Calculated properties

Q: What does r2SCAN+rVV10 give for an isolated slab with 2 metal-atom layers built from bulk P42/nmc Hf0.5Zr0.5O2 in the (101) orientation (indexed on a 3.6 × 3.6 × 5.2 Å cell, Hf and Zr in alternate planes, with 4 × (O replaced by 2 F) on each face per 45 Å² cell) (remark: not checked against measurements; the film left that phase as it relaxed, and what it became depends on the search)?
A: The effective co-ordination number of cation layer 1, counting inwards from the face whose vacuum level is higher is 6.3 and the effective co-ordination number of cation layer 2, counting inwards from the face whose vacuum level is higher is 6.3.

Q: What does PBE0-D3(BJ)/SMD//B3LYP-D4 give for Ga-As bond oxidation in an aqueous medium with Br2 as the oxidizing agent (GaAs represented by a Ga(OH)2(H2O)-AsH2 cluster) (3 further explicit waters, etchant at 1 mol/L, multistep oxidation) (remark: this method missed its lab check; rough, as its top isn't a saddle; the metal has fewer neighbors than in many solids, so may react far more easily than its film; the metal may hold too few waters; ωB97M-V's barriers on metals are below measured ones)?
A: The Gibbs free energy barrier at 25 °C (largest rise from the reactants or any preceding minimum) is 23.1 kJ/mol and the common logarithm of the transition-state theory (TST) rate per bond per second in 1 molar etchant at 25 °C is 8.8.

Task: estimate the DFT (r2SCAN) result for cleavage on the (111) plane of gallium arsenide (F-43m) (cut between atomic planes 2.46 Å apart, with Ga outermost on one side and As on the other) (remark: may depend on the slab's thickness).
Answer: maximum local magnetic moment at large rigid separation 0.29 Bohr magnetons

Q: What does LAK on r2SCAN geometries give for a Ga atom (bonded to 5 O; to 4 O without the defect; 3.31 Å from the defect) at interstitial H (charge -1; as H on metal; nearest metals Ga at 1.5 Å, Ga at 2.2 Å, Ga at 2.6 Å, Ga at 3.2 Å and Ga at 3.3 Å) in amorphous In-Ga oxide (In:Ga = 1:5) (remark: such values missed their lab check; a learned potential made the glass; usually not the lowest form at this charge)?
A: The ⁷¹Ga C_Q is -18.3 MHz.

Task: estimate the DFT-PBEsol result for a Hf adatom on Pd(111) (remark: the same calculation in r2SCAN+rVV10 missed its lab check on metal adatoms).
Answer: adsorption energy referenced to the isolated gas-phase atom (negative if bound) -8.259 eV

Task: estimate the ωB97M-V//r2SCAN+rVV10 result for SiF4 on Si(111) terminated by one Cl atom per surface Si atom (coverage 0.87 per nm², intact) (remark: not checked against measurements).
Answer: E_ads (negative for stable adsorption) -0.18 eV

Q: What does r2SCAN with semicore states give for an O atom (bonded to 2 In and 1 Ga at 1.89 to 2.19 Å) in non-crystalline In-Ga oxide of metal composition In:Ga = 1:1 (defect-free, quenched sample 7) (remark: such values missed their lab check; a learned potential made the glass)?
A: The oxygen-17 quadrupolar coupling C_Q is 4.41 MHz.

Q: What does G0W0@ωB97X-D3(BJ)//ωB97X-D3(BJ) give for gaseous InEt(hmds) (name: (bis(trimethylsilyl)amido)(ethyl)indium) (remark: not checked against measurements)?
A: The BE of occupied level 7 (levels counted from the highest, degeneracies grouped) is 10.9 eV, the BE of occupied level 8 (levels counted from the highest, degeneracies grouped) is 11.2 eV, the BE of occupied level 9 (levels counted from the highest, degeneracies grouped) is 11.5 eV, the BE of occupied level 10 (levels counted from the highest, degeneracies grouped) is 12.3 eV, the BE of occupied level 11 (levels counted from the highest, degeneracies grouped) is 12.5 eV and the BE of occupied level 12 (levels counted from the highest, degeneracies grouped) is 13.0 eV.

Q: What does RPBE on rescaled r2SCAN geometries give for the C-S pair (interstitial C and S on Mo's site) in Mo (Im-3m) (108-site supercell) (remark: not checked against measurements; the interaction reaches far, so further shells and periodic images may matter; only an order of magnitude, with no vibrational entropy)?
A: The log10 of the equilibrium association constant K = [XY]/([X][Y]) in dilute solution at 100 °C (pair and free-solute concentrations per host atom) is 10.2 and the log10 of the equilibrium association constant K = [XY]/([X][Y]) in dilute solution at 400 °C (pair and free-solute concentrations per host atom) is 5.4.

Q: What does HISS give for N-for-O substitution near the interface of a-SiO2 capping a-InGaZnO4 (model 2) (1.5 Å into the amorphous InGaZnO4 from interface 1) (remark: one site in one model; the defect moves or rebonds away from this site; includes a wider rearrangement of the stack; a lower state of another sort isn't counted; an unsure charge correction; the same calculation in HSE06 missed its lab check)?
A: The Fermi level above the amorphous InGaZnO4 VBM at which charge states +5 and +4 have equal formation energy is 1.75 eV.

Q: What does DFT (LDA) give for wurtzite GaN with 16.7% Sr and 16.7% Sn on the cation sublattice (stress-free, one quasi-random Ga32Sr8Sn8N48 cell, uniform polarization reversal through the layered hexagonal structure) (remark: not checked against measurements)?
A: The ΔEsw (switching barrier) is 347.9 meV per formula unit, the energy of the switched state referenced to the as-built state, dopants staying on the same sites is -8.7 meV per formula unit and the Ps along c (ΔP/2) is 119.5 μC/cm2.

Task: estimate the TASK result for an N vacancy near the interface of SiO2 on polar GaN surfaces (5.9 Å into the GaN from interface 2, the N face, (000-1), of GaN against SiO2) (remark: one site in one model; a metastable level in HSE06; an unsure charge correction; the same calculation in HSE06 missed its lab check).
Answer: ε(+3/+2) − E_VBM, GaN 0.33 eV